Simulation summary

Q: What does r2SCAN on HSE06 geometries give for the complex formed by an oxygen atom occupying a phosphorus lattice site and a zinc atom occupying a gallium lattice site in gallium(III) phosphide (charge -1, spin 1/2, about Cs symmetry, nucleus: P with 4 Ga at 2.35 to 2.38 Å, 2.38 Å from the atom with the most spin, mean of 2 alike) (remark: this charge is never the stable one; the isotropic part lacks core polarization)?
A: The isotropic component of the phosphorus-31 hyperfine tensor is 118 MHz and the ³¹P dipolar HFC A_dip (A∥ = A_iso + 2A_dip) is 14.1 MHz.